Simulation summary

Cu3Nb (No. 59)
functional: r2SCAN meta-GGA
electronic DOS at the Fermi energy: 0.29 per eV per atom

Br4LiSb (No. 10)
functional: HSE06 hybrid DFT
computed smallest valence-to-conduction band separation at the same k-point: 2.74 eV
computed band gap with SOC: 2.32 eV
computed smallest direct gap including spin–orbit coupling (SOC): 2.61 eV

Eu2TiSbO7 (Ima2)
functional: r2SCAN meta-GGA
absolute value of the nuclear quadrupole coupling constant of antimony: 95.5 MHz
highest-frequency Sb NQR line: 28.4 MHz

FeGaH6Na (No. 149)
functional: r2SCAN shifted to the HSE06 gap
photon energy at which the direct absorption coefficient reaches 1 μm⁻¹: 3.61 eV
computed optical absorption onset relative to Eg: 0.16 eV
photon energy at which the direct absorption coefficient reaches 10 μm⁻¹: 4.17 eV
589 nm absorption coefficient due to k-conserving transitions: 0.00 per μm
limiting efficiency of a 0.5-micrometre-thick solar cell based on the direct absorption spectrum: 1.0 %

CrCu2Rh5 (No. 139)
functional: r2SCAN meta-GGA
hyperbolic spectral bandwidth Δ(ħω): 0.00 eV
interband ε2 averaged over 800–2500 nm: 80

CoGaInLa2 (No. 123)
functional: r2SCAN meta-GGA
Ga 4p PDOS per atom integrated over occupied states: 2.1
mean energy of the filled gallium 4p states measured from the Fermi level: -2.08 eV

CrS3Sn (No. 11)
functional: r2SCAN+rVV10
net magnetic moment μ: 0.00 μB/atom

Ga2La3Rh4Si2 (No. 71)
functional: r2SCAN meta-GGA
formation energy per atom: -1.00 eV per atom

Bi2O8WY (No. 65)
functional: r2SCAN meta-GGA
Y 4d PDOS per atom integrated over occupied states: 1.1
mean energy of the filled yttrium 4d states measured from the Fermi level: -3.70 eV
Bi 6s PDOS per atom integrated over occupied states: 1.6
mean energy of the filled bismuth 6s states measured from the Fermi level: -8.46 eV
Bi 6p PDOS per atom integrated over occupied states: 1.2
mean energy of the filled bismuth 6p states measured from the Fermi level: -4.73 eV

Ag7Zn2Al3 (P2/m)
functional: r2SCAN meta-GGA
real part of the dielectric constant at a wavelength of 633 nm: -19
ε2 at 633 nm: 17

LaNiAl3 (I4mm)
functional: r2SCAN meta-GGA
Al 3p PDOS per atom integrated over occupied states: 2.2
mean energy of the filled aluminum 3p states measured from the Fermi level: -2.71 eV

Tl3In2Br6 (C2/m)
functional: r2SCAN+rVV10
plasma frequency: 1.87 eV
root mean square (RMS) electron velocity on the Fermi surface: 6.70 ×10⁵ m/s
product of electrical resistivity ρ and carrier mean free path λ: 94.7 ×10⁻¹⁶ Ω m²
minimum plasma frequency: 0.09 eV
maximum plasma frequency: 2.29 eV
ρλ along the most favorable axis: 62.4 ×10⁻¹⁶ Ω m²